We ran harmonic transition-state theory on optB88-vdW//rev-vdW-DF2 on CH₃CH(CH₃)OH(a) → CH₃CH(CH₂)OH(a) + H(a) on the Ru(0001) surface with a preadsorbed oxygen density of 9.8 atoms/nm² (1.02 nm² cell) (remark: the same calculation in rev-vdW-DF2 missed its lab check on clean surfaces' barriers; the barrier may be too high, as the path starts above the reactants' lowest state; any barrier to entering the layer is left out; may be too fast, as any rise to the separated fragments isn't counted) and found that its log10 of the reactive sticking probability at 300 °C, assuming no blocking by the layer is -2.4.

When the splitting of surface-bound N₂H₄ into 2 surface-bound NH₂ fragments on iridium(211) with a pre-existing fluorine coverage of 12.8 atoms per nm² (1.09 nm² cell) is calculated with harmonic transition-state theory on RPBE//rev-vdW-DF2 (remark: the layer rearranges into a higher form than its reference, and a lower one may exist; any barrier to entering the layer is left out), the log10 of the reactive sticking probability at 300 °C, assuming no blocking by the layer is 0.0.